DFT results

Q: What does rev-vdW-DF2 give for MoF6* dissociation into MoF5* and F* on Si-terminated Mo3Si(110) with 14.8 preadsorbed H atoms per nm² (periodic surface cell of 1.35 square nanometres)?
A: The molybdenum-fluorine distance in the activated complex (bond being broken) is 3.20 Å, the imaginary frequency of the transition state (magnitude, rigid slab) is 29 cm^-1, the net QTAIM charge on the adsorbate in the transition state is -1.42 e and the zero-point energy contribution to the forward activation barrier is 0.00 eV.